First-principles data

initially bare amorphous InGaZnO4, then with 7.7 HF per nm² added, recoil ejection of InF from the surface, single trajectory, 8.361 eV kick to the whole InF group along the outward normal (3 In-O and 2 In-F surface bonds, In 1.80 Å below the topmost atom), 1.16 nm² surface cell at 0 K by r2SCAN molecular dynamics (remark: may be off, as the trajectory didn't conserve energy well; a learned potential made the glass) → gain in potential energy (at 14.8 fs) 0.90 eV, gain in potential energy (at 32.8 fs) 2.62 eV, gain in potential energy (at 53.8 fs) 4.11 eV, gain in potential energy (at 83.8 fs) 5.12 eV, gain in potential energy (at 122.8 fs) 6.04 eV, gain in potential energy (at 181.3 fs) 6.20 eV